{"compound": "C₃₂H₂₂CuN₈O₄S₄", "space_group": "#1", "system": "at 4 gigapascals", "method": "B1WC", "largest atomic spin magnetic moment [Bohr magnetons]": 0.378}